Computed values

With PET-OMat-S (machine-learned potential), we obtain for monoclinic Ge$_{2}$Nb$_{2}$Ni(100) [C2/m] (thickness t = 12.8 Å) a surface energy of 1.63 J/m².
Calculations on monoclinic As$_{3}$Ba(110) [P2$_{1}$/c] (thickness t = 9.9 Å) with SevenNet-0 (machine-learned potential) yield a surface energy of 0.26 J/m².
Calculations on orthorhombic AsSeY(010) [Pnma] (thickness t = 3.9 Å) with HSE12s (remark: doubtful: it includes the strain energy of another functional's geometry) yield a surface energy of 0.54 J/m².
With PBEsol, we obtain for cubic AuCuGaSc(110) [F$\bar{4}$3m] (thickness t = 11.2 Å) a surface energy of 1.34 J/m².
Calculations on rhombohedral CdHgTe$_{5}$Zn$_{3}$(11$\bar{2}$0) [R3m] (thickness t = 6.6 Å) with PET-OMat-S (machine-learned potential) yield a surface energy of 0.19 J/m².
Calculations on rhombohedral AlFeMnMoV(11$\bar{2}$0) [R3m] (thickness t = 8.1 Å) with SevenNet-0 (machine-learned potential) yield a surface energy of 2.21 J/m².
With PBEsol, we obtain for tetragonal BaCuPdSb$_{2}$(100) [P4/nmm] (thickness t = 4.7 Å) a surface energy of 0.71 J/m².
Calculations on tetragonal AgBr$_{2}$Cs(100) [P4/nmm] (thickness t = 10.4 Å) with r2SCAN yield a surface energy of 0.18 J/m².